Calculated properties

At the LAK on r²SCAN geometries level, Hg-substituted InP (F-43m, In-site dopant fraction 6.25%, dopant concentration 1.2×10²¹ cm⁻³) (periodic impurity array (q = 0), undoped r2SCAN+rVV10 latt. params., w/o SOC) (remark: not checked against measurements) shows an impurity scattering potential for holes (rms matrix element times cell volume) at q = 0.76 Å⁻¹ and 0.25 eV from the valence band edge of 110 eV Å³.
At the LAK on r²SCAN geometries level, Be-doped SiGe (F-43m, 3.7×10²⁰ cm⁻³, 1.56% of Ge sites substituted) (periodically doped ordered alloy, neutral impurities, r2SCAN cell parameters from before doping, excluding SOC) (remark: not checked against measurements) shows an impurity scattering potential for holes (rms matrix element times cell volume) at q = 0.49 Å⁻¹ and 0.26 eV from the valence band edge of 70 eV Å³.
According to HSE06 on r²SCAN geometries, Ge-substituted BP (F-43m, P-site dopant fraction 6.25%, dopant concentration 2.7×10²¹ cm⁻³) (periodic neutral impurities, r2SCAN lattice of the undoped host, spin-orbit coupling neglected) (remark: not checked against measurements) has an impurity scattering potential for holes (rms matrix element times cell volume) at q = 0.98 Å⁻¹ and 0.48 eV from the valence band edge of 110 eV Å³.
According to HSE06 on r²SCAN geometries, Hg-doped GaAs (F-43m, 6.9×10²⁰ cm⁻³, 3.12% of Ga sites substituted) (periodic neutral impurities, r2SCAN lattice of the undoped host, spin-orbit coupling neglected) (remark: not checked against measurements) has an impurity scattering potential for holes (rms matrix element times cell volume) at q = 0.55 Å⁻¹ and 0.27 eV from the valence band edge of 110 eV Å³.
According to r2SCAN, BP (F-43m) with Ge on 1.56% of the P sites (6.7×10²⁰ cm⁻³) (periodic array of neutral dopants, at the undoped r2SCAN lattice, no spin-orbit coupling) (remark: not checked against measurements) has an impurity scattering potential for holes (rms matrix element times cell volume) at q = 0.60 Å⁻¹ and 0.33 eV from the valence band edge of 35 eV Å³.
According to HSE06 on r²SCAN geometries, cubic BN (F-43m) with Ge on 1.56% of the N sites (1.3×10²¹ cm⁻³) (periodic array of neutral dopants, at the undoped r2SCAN lattice, site symmetry 3m, no spin-orbit coupling) (remark: not checked against measurements; another form is close in energy, and other methods may prefer it) has an impurity scattering potential for holes (rms matrix element times cell volume) at q = 0.75 Å⁻¹ and 0.30 eV from the valence band edge of 16 eV Å³.
According to r2SCAN, GaAlAs$_2$ (P-4m2) at a substitutional Zn doping level of 1.4×10²¹/cm³ (12.5% of Al positions) (periodically doped ordered alloy, neutral impurities, r2SCAN cell parameters from before doping, excluding SOC) (remark: not checked against measurements) has an impurity scattering potential for holes (rms matrix element times cell volume) at q = 0.78 Å⁻¹ and 0.23 eV from the valence band edge of 78 eV Å³.
At the HSE06 on r²SCAN geometries level, Zn-doped SiGe (F-43m, 7.3×10²⁰ cm⁻³, 3.12% of Ge sites substituted) (periodically doped ordered alloy, neutral impurities, r2SCAN cell parameters from before doping, excluding SOC) (remark: not checked against measurements) shows an impurity scattering potential for holes (rms matrix element times cell volume) at q = 0.57 Å⁻¹ and 0.34 eV from the valence band edge of 160 eV Å³.
At the TASK on r²SCAN geometries level, As-doped ZnTe (F-43m, 5.6×10²⁰ cm⁻³, 3.12% of Te sites substituted) (periodic impurity array (q = 0), undoped r2SCAN+rVV10 latt. params., w/o SOC) (remark: not checked against measurements) shows an impurity scattering potential for holes (rms matrix element times cell volume) at q = 0.52 Å⁻¹ and 0.21 eV from the valence band edge of 57 eV Å³.
According to LAK on r²SCAN geometries, 3C-SiC (F-43m) with Zn on 1.56% of the C sites (7.6×10²⁰ cm⁻³) (periodic array of neutral dopants, at the undoped r2SCAN lattice, no spin-orbit coupling) (remark: not checked against measurements) has an impurity scattering potential for holes (rms matrix element times cell volume) at q = 0.62 Å⁻¹ and 0.14 eV from the valence band edge of 23 eV Å³.
According to LAK on r²SCAN geometries, GaAlAs$_2$ (P-4m2) at a substitutional Mg doping level of 1.4×10²¹/cm³ (12.5% of Al positions) (periodically doped ordered alloy, neutral impurities, r2SCAN cell parameters from before doping, excluding SOC) (remark: not checked against measurements) has an impurity scattering potential for holes (rms matrix element times cell volume) at q = 0.78 Å⁻¹ and 0.23 eV from the valence band edge of 69 eV Å³.
At the LAK on r²SCAN geometries level, InAlP2 (P-4m2) with C on 6.25% of the P sites (1.4×10²¹ cm⁻³) (ordered alloy, periodic array of neutral dopants, at the undoped r2SCAN lattice, no spin-orbit coupling) (remark: not checked against measurements) shows an impurity scattering potential for holes (rms matrix element times cell volume) at q = 0.78 Å⁻¹ and 0.21 eV from the valence band edge of 3 eV Å³.